Simulation summary

LiC2O2 (C2/m)
functional: MACE-MPA-0 (machine-learned potential)
remark: without LO-TO splitting
highest phonon wavenumber at q = 0 (without LO–TO splitting): 1728 cm-1